Calculated properties

intermetallic NiRh9Pt2 [P4/mmm, tetragonal] by r2SCAN meta-GGA => Ni 3d contribution to N(E_F) in states per eV per Ni atom 0.75, Rh 4d contribution to N(E_F) in states per eV per Rh atom 1.26, Pt 5d contribution to N(E_F) in states per eV per Pt atom 0.92
KYPuCl6 (potassium yttrium plutonium chloride) [P-31c, trigonal] by r2SCAN+rVV10 => energy above the convex hull 58 meV/atom, cohesive energy E_c 4.34 eV/atom, D_calc 3.45 g/cm3, formation energy per atom including spin-orbit coupling -2.431 eV/atom